Calculated properties

Ru2CoNiAl4 in I4/mmm was studied in SevenNet-l3i5 (machine-learned potential), where its elastic modulus C44 equals 55.97 GPa, its Hill-averaged Poisson ratio equals 0.353, its longitudinal sound speed in the polycrystalline material equals 6.288 km/s, its S-wave velocity of the polycrystalline material equals 2.999 km/s and its θD^el equals 428.5 K.
Within PBEsol, the (1 0 0) facet of tetragonal As₂Ga₄NP in I4̄2m, #121 (slab thickness = 5.3 Å) is found to have a calculated Eg (direct) of 0.312 eV.
orthorhombic yttrium scandium nitride YScN₂ in Pmmm, #47 was studied in SevenNet-l3i5 (machine-learned potential), where its volume per atom equals 13.2 Å³ per atom.
Within PBEsol, trigonal strontium magnesium phosphide SrMg₅P₄ in P3̄m1, #164 is found to have a conduction-band effective mass of 0.48 m_e.
Within HSE06, perovskite O₃ScV is found to have a maximum spin magnetic moment on a single atom of 1.616 μ_B.
Within HSE06, V_K (q = 0) in rhombohedral potassium tantalum oxide KTaO₃ in R3̄, #148 (40-site supercell, all Δμ = 0 relative to the elemental phases) (remark: doubtful: it includes the strain energy of another functional's geometry) is found to have a ΔEf of 5.46 eV.
A neutral Ag vacancy (12-fold site) in SrAg9Zn3 in P-1 (26-atom cell) was studied in r2SCAN, where its DOS near EF (about ±0.4 eV) equals 0.327 states/eV per atom.
Within r2SCAN+SOC, monoclinic intermetallic W₅Mo in C2/m, #12 is found to have a DOS near EF (about ±0.2 eV) of 0.400 states/eV per atom.
trigonal HfSe₂SnTe₂ in P3̄m1, #164 was studied in HSE06+D3(BJ), where its DOS near EF (about ±0.4 eV) equals 0.100 states/eV per atom.
V_Cu (q = 0) in hexagonal strontium nickel copper arsenide Sr₂NiCuAs₂ in P6̄m2, #187 (cell size N_atoms = 24) was studied in PBEsol+DMFT, where its largest lasting magnetic moment of any d shell in the paramagnetic regime equals 0.244 μ_B and its largest instantaneous d-shell magnetic moment equals 0.952 μ_B.
IrPd3 in I4/mmm was studied in r2SCAN, where its lattice parameter along the a axis equals 3.906 Å, its c lattice constant equals 7.672 Å, its ρ_calc equals 14.51 g/cm3, its mean nearest-neighbor separation equals 2.737 Å and its minimum nearest-neighbour distance equals 2.737 Å.
Within LDA, trigonal barium scandium tantalum oxide Ba₃Sc₂TaO₉ in P3̄m1, #164 is found to have a DOS near EF (about ±0.4 eV) of 0.563 states/eV per atom.
Within PET-OMAD-S (machine-learned potential), orthorhombic intermetallic MgZr₃ in Pmmn, #59 (remark: without LO-TO splitting) is found to have a highest-frequency Γ mode without LO–TO splitting of 267 1/cm.
Si_Al (site 2 of 5) in tetragonal intermetallic La₂AuAl₇ in P4mm, #99 (1 out of 28) was studied in HSE06, where its substitution energy equals 0.20 eV.
Hf_La (site 3 of 3) in monoclinic barium lanthanum antimonide BaLa₅Sb₆ in C2/m, #12 (1 out of 15) was studied in PBEsol, where its DOS near EF (about ±0.4 eV) equals 0.427 states/eV per atom.
Within PET-OMat-S (machine-learned potential), trigonal potassium silver cobalt hydride K₂AgCoH₆ in P3̄m1, #164 is found to have an E_f of -0.19 eV/atom.